Calculated properties

V_O in a-In2O3, simulation cell of 180 atoms, sample ID 3 by HISS + transition-state theory with r2SCAN prefactors (remark: a learned potential made the glass; not checked against measurements) → log10 of the defect's diffusivity in cm²/s (charge +2, at 100 °C) -20.0, log10 of the defect's diffusivity in cm²/s (charge +2, at 200 °C) -16.0, log10 of the defect's diffusivity in cm²/s (charge +2, at 300 °C) -13.4, log10 of the defect's diffusivity in cm²/s (charge +2, at 400 °C) -11.6